Computed values

[PBEsol] In5P2As3 (space group I-4m2): Voigt–Reuss–Hill shear modulus = 28.21 GPa, Young's modulus E in the Hill approximation = 73.07 GPa, single-crystal elastic constant C11 = 103.4 GPa, single-crystal elastic constant C12 = 28.08 GPa, single-crystal elastic constant C13 = 47.08 GPa, single-crystal elastic constant C33 = 83.50 GPa
[TM] CoAgSn2 (space group P-3m1) (remark: doubtful: the cell isn't fully relaxed): volume per atom = 19.1 A^3/atom
[r2SCAN] PbRuTeO6 (space group P312): largest atomic spin magnetic moment = 1.272 μB
[r2SCAN] NiCu3 (space group P4/mmm): DOS near E_F (about ±0.2 eV) = 0.535 states/eV per atom, mean magnitude of the group velocity on the Fermi surface = 5.271 10⁵ m/s, direction-averaged Drude plasma frequency = 6.570 eV, ħω_p,ab = 6.607 eV, bare c-axis plasma frequency ω_p,c = 6.496 eV, orientation-averaged ρλ product = 7.110 10⁻¹⁶ Ω m²
[PET-OMAD-S (machine-learned potential)] Sc3Au2Zn3 (space group P-62m): lowest optical phonon frequency at Γ (imaginary shown as negative) = 60.82 1/cm
[LDA] Tl2CdGeS4 (space group I-42m): orientationally averaged effective hole mass (harmonic average) = 0.559 mₑ, Voigt–Reuss–Hill shear modulus = 13.67 GPa, Young's modulus E in the Hill approximation = 36.75 GPa, single-crystal elastic constant C11 = 59.81 GPa, single-crystal elastic constant C12 = 23.80 GPa
[TASK] Y3Ni2Au (space group P4/mmm), on the lattice of Y3Ni2Cu: DOS near E_F (about ±0.2 eV) = 0.630 states/eV per atom
[SevenNet-0 (machine-learned potential)] In3GaN2As2 (space group Cm): volume per atom = 20.8 A^3/atom
[PET-MAD-S 1.6 (machine-learned potential)] 2H delafossite copper aluminum oxide, external pressure of 8 GPa: Tr(κ_L)/3 at 300 K = 75.87 W/m-K, in-plane (⊥ c) lattice thermal conductivity at 300 K = 75.02 W/m-K, κ_L along the c axis at 300 K = 77.58 W/m-K, κ_l,avg (300 K, no isotope scattering) = 77.41 W/m-K; vs experiment: CuAlO2 (delafossite, R-3m) at ambient pressure: thermal conductivity 3.5 W/(m K) (298 K, bulk material), thermal conductivity 3.5 W/(m K) (298 K)
[rVV10] V3PtS3Se5 (space group P3m1): magnetic moment per atom = 0.26 μB per atom
[r2SCAN+rVV10] WHf3O8 (space group P-6m2): heat of formation = -2.67 eV/atom
[optB88-vdW+U] Cd3ZnS2Te2 (space group P3m1), external pressure of 1.5 GPa: volume per atom = 28.0 A^3/atom
[PET-OMat-S (machine-learned potential)] CdHg2ZnSTe3 (space group Amm2): polycrystalline transverse sound velocity = 1.464 km s⁻¹, θ_D^el = 153.6 K
[WC] Cs2NaInI4 (space group P2/m): calculated lowest direct bandgap = 2.850 eV
[r2SCAN] K2Li2PtO4 (space group C2/m), under uniaxial strain of +1% in the [001] direction: calculated lowest direct bandgap = 1.826 eV
[r2SCAN+D3(BJ)] Zn2TeCl2 (space group C2/m) (remark: doubtful: the cells may differ in a second way, such as a distortion that only some of them made, so their differences needn't come from the stated change): highest Gamma-point phonon wavenumber of the calculated cell = 285.1 1/cm
[HSE06+D3] GaAsSe4 (space group P-42c): volume per atom = 29.5 A^3/atom
[RS-DDH+SOC] CaTlO6Br (space group P312): calculated electronic band gap = 3.17 eV
[PBEsol] AlRh2Si (space group P4/mmm): single-crystal elastic constant C13 = 168.4 GPa, single-crystal elastic constant C33 = 288.7 GPa, single-crystal elastic constant C44 = 77.61 GPa, direction-averaged Drude plasma frequency = 5.715 eV, ħω_p,ab = 5.029 eV, bare c-axis plasma frequency ω_p,c = 6.886 eV
[BLYP+U] CuGaC4N4 (space group P-43m): ⟨ε_∞⟩ = 2.551, long-wavelength index of refraction (isotropic average) = 1.597, Δn (n_e − n_o) = 0.000
[GLLB-SC] wurtzite aluminum phosphide (space group P6_3mc), -0.8% (0001) biaxial strain: calculated lowest direct bandgap = 4.045 eV; vs experiment: unstrained AlP (F-43m): smallest direct gap 3.56 eV (300 K)
[HISS] Mg2Zn4Se5Te (space group P3m1): conduction-band effective mass = 0.17 mₑ
[HSE03] RhCdIn (space group Imma): calculated electronic band gap = 0.00 eV
[r2SCAN] Cs3Bi3SeS5 (space group Cm): volume per atom = 31.3 A^3/atom
[Stillinger-Weber (force field)] Cd2Zn4S3Se3 (space group P3m1), +1% (10-10) biaxial strain: volume per atom = 23.1 A^3/atom
[HSE06+D3(BJ)] Zr3S3SeTe2 (space group Cm), -3% (001) biaxial strain: calculated electronic band gap = 0.59 eV
[r2SCAN] Li5BiF8 (space group C2/m) (remark: doubtful): orientationally averaged effective hole mass (harmonic average) = 2.742 mₑ
[PET-OMat-S (machine-learned potential)] Ta2W2Ir (space group I4/mmm) (remark: without LO-TO splitting): ω_max(Γ) = 197 1/cm
[r2SCAN] WPtCu (space group P4/nmm), +2% (110) biaxial strain: volume per atom = 14.4 A^3/atom
[LDA (VWN)] Sc2Se (space group I4/mmm), lattice fixed to that of Sc2Te: DOS near E_F (about ±0.2 eV) = 1.021 states/eV per atom
[HSEsol] InAl6Sb3As4 (space group C2/m): DOS near E_F (about ±0.4 eV) = 0.281 states/eV per atom
[PET-OMAD-S (machine-learned potential)] Zr2InAl (space group P4/mmm): single-crystal elastic constant C44 = 81.55 GPa, Poisson's ratio (Hill) = 0.273, speed of sound (longitudinal, polycrystalline) = 5.130 km s⁻¹, polycrystalline transverse sound velocity = 2.868 km s⁻¹, θ_D^el = 350.3 K